Hf3ZrO8 (space group P1, no. 1), hole-type charge carriers by r2SCAN + SOC → thermoelectric power (TEP) at 900 K with doping of 1e+18 per cubic centimetre 832 uV/K, thermoelectric power (TEP) at 900 K with doping of 1e+19 per cubic centimetre 634 uV/K, thermoelectric power (TEP) at 900 K with doping of 1e+20 per cubic centimetre 437 uV/K, thermoelectric power (TEP) at 900 K with doping of 1e+21 per cubic centimetre 247 uV/K
Zn2GeF6 (space group P-31m, no. 162), hole-type charge carriers by HSE06 + SOC → thermoelectric power (TEP) at 900 K with doping of 1e+18 per cubic centimetre 724 uV/K, thermoelectric power (TEP) at 900 K with doping of 1e+19 per cubic centimetre 526 uV/K, thermoelectric power (TEP) at 900 K with doping of 1e+20 per cubic centimetre 331 uV/K, thermoelectric power (TEP) at 900 K with doping of 1e+21 per cubic centimetre 156 uV/K